Computed values

We ran DFT-LDA on layered hexagonal (held flat) GaN with Sc on 33.3% of the cation sites (clamped to the wurtzite phase's (0001) plane at +1% biaxial strain, one quasi-random Ga32Sc16N48 cell) (remark: not checked against measurements) and found that its energy difference from the wurtzite film, E − E_film(wurtzite) is 252.4 meV per formula unit.
When layered hexagonal (held flat) GaN with Y on 16.7% of the cation sites (clamped to the wurtzite phase's (0001) plane at -3% biaxial strain, one quasi-random Ga40Y8N48 cell) is calculated with DFT-LDA (remark: not checked against measurements), the energy difference from the wurtzite film, E − E_film(wurtzite) is 547.4 meV per formula unit.